{"formula": "27R-SiC", "sg": "R3m", "case": "at 600 K", "xc": "DFT (r2SCAN)", "size of cubic forces relative to harmonic forces in per cent for classical thermal motion": 15, "Γ_4ph as a percentage of Γ_total for heat-carrying phonons": 4, "percentage of lattice thermal conductivity from wave-like tunnelling": 1}
{"formula": "LuO₂₄Y₁₅", "sg": "#5", "case": "at 300 K", "xc": "DFT (r2SCAN)", "size of cubic forces relative to harmonic forces in per cent for classical thermal motion": 14, "Γ_4ph as a percentage of Γ_total for heat-carrying phonons": 2, "percentage of lattice thermal conductivity from wave-like tunnelling": 6}
{"formula": "Ba3Zr2VO9", "sg": "C2/m", "case": "at 600 K", "xc": "r2SCAN+U", "size of cubic forces relative to harmonic forces in per cent for classical thermal motion": 20, "Γ_4ph as a percentage of Γ_total for heat-carrying phonons": 13, "percentage of lattice thermal conductivity from wave-like tunnelling": 31}
{"formula": "GeIn₇IrO₈", "sg": "#216", "case": "at 600 K", "xc": "DFT (r2SCAN)", "size of cubic forces relative to harmonic forces in per cent for classical thermal motion": 23, "Γ_4ph as a percentage of Γ_total for heat-carrying phonons": 20, "percentage of lattice thermal conductivity from wave-like tunnelling": 17}
{"formula": "ordered Ba₁.₅Sr₁.₅BiN", "sg": "#194", "case": "at 300 K", "xc": "r2SCAN+rVV10", "size of cubic forces relative to harmonic forces in per cent for classical thermal motion": 16, "Γ_4ph as a percentage of Γ_total for heat-carrying phonons": 18, "percentage of lattice thermal conductivity from wave-like tunnelling": 24}
{"formula": "FeTeTi", "sg": "#216", "case": "at 300 K", "xc": "DFT (r2SCAN)", "size of cubic forces relative to harmonic forces in per cent for classical thermal motion": 13, "Γ_4ph as a percentage of Γ_total for heat-carrying phonons": 3, "percentage of lattice thermal conductivity from wave-like tunnelling": 0.00}
{"formula": "TmCuB5O10", "sg": "Ibam", "case": "at 300 K", "xc": "DFT (r2SCAN)", "size of cubic forces relative to harmonic forces in per cent for classical thermal motion": 13, "Γ_4ph as a percentage of Γ_total for heat-carrying phonons": 12, "percentage of lattice thermal conductivity from wave-like tunnelling": 13}
{"formula": "Ag4Ni3Sb2O10", "sg": "C2/m", "case": "at 300 K", "xc": "r2SCAN+U", "size of cubic forces relative to harmonic forces in per cent for classical thermal motion": 16, "Γ_4ph as a percentage of Γ_total for heat-carrying phonons": 16, "percentage of lattice thermal conductivity from wave-like tunnelling": 3}